DFT results

At the HSE06, of the electrons alone, at long wavelengths level, CuTiNbO<sub>5</sub> [P2<sub>1</sub>] shows a refractive index anisotropy (Δn) of 0.116 and a real part of the refractive index of 2.102.
At the G0W0 from r2SCAN level, GaAl<sub>4</sub> [R-3m] shows an inelastic lifetime τ of 2 eV electrons in the G0W0 approximation of 12.6 fs, an electron IMFP at 2 eV (G0W0) of 18.1 nm, an electron IMFP at 5 eV (G0W0) of 3.9 nm, an inelastic lifetime τ of 2 eV holes in the G0W0 approximation of 12.5 fs and a hole IMFP at 2 eV (G0W0) of 17.9 nm.
According to r2SCAN+DMFT at 600 K with a fixed double counting, MgFe2As2 [P2/c] (double counting: fixed, bands: r2scan, kelvin: 600) has a relative change in resistivity for a tenfold reduction in the assumed scattering rate of 2 %, a paramagnetic PF (DMFT, 600 K) of 1.5 μW/(cm K²) and a κ<sub>el</sub> (DMFT, PM phase, T = 600 K) of 5.5 W/mK.
At the r2SCAN+rVV10 level, ZrSe2S [P21/m] shows a modulus of rigidity (G) of 24 GPa and a Young's modulus (Y) of 59 GPa.
According to r2SCAN, LiY<sub>2</sub>MgZrN<sub>4</sub> [R3m] has a magnetic moment per atom of 0.00 μB/atom.
Experimentally, TiO2 (phase not stated) has a thermal conductivity of 9 W/(m K) (approximate value). According to Boltzmann equation in r2SCAN, TiO2 [C2/m] (temperature: 300) has a direction-averaged lattice contribution to the thermal conductivity at 300 K from Boltzmann transport theory at the r2SCAN level of 5.61 W/mK, a smallest principal value of the lattice thermal conductivity tensor at 300 K calculated with the r²SCAN functional of 3.63 W/mK, a maximum-to-minimum directional phonon thermal conductivity ratio at 300 K from the r²SCAN functional of 2.4, a mode-averaged phonon linewidth normalized by frequency at 300 K with the r2SCAN meta-GGA of 2.7 % and a relative coherence contribution to the lattice thermal conductivity at 300 K (BTE, r2SCAN) of 13.53 %.
According to Boltzmann transport at a constant relaxation time (r2SCAN's bands fitted to HSE06's, with spin-orbit coupling), realgar (As<sub>4</sub>S<sub>4</sub>) [P2<sub>1</sub>/c] (temperature: 600, bands: hse06, doping: 21) has a thermopower at 600 K for electron doping of 10²¹ cm⁻³ within the constant scattering time approximation of -74 uV/K, an electron transport effective mass at 600 K and a carrier density of 10²¹ cm⁻³ of 2.25 mₑ, a N<sub>v</sub>*K* (n-type, n = 10²¹ cm⁻³, T = 600 K) of 0.4, a maximum n-type power factor at 600 K (τ = 10 fs) of 12.0 μW/(cm K²), an n-type PF_max (best axis, 600 K, τ = 10 fs) of 20.4 μW/(cm K²) and a ratio of the maximum n-type power factor along the best axis to the worst-axis power factor at the same carrier concentration and 600 K of 3.1.
At the r2SCAN level, PoO(SeO<sub>3</sub>) [Pmc2<sub>1</sub>] shows a r2SCAN electronic dielectric constant of 4.95.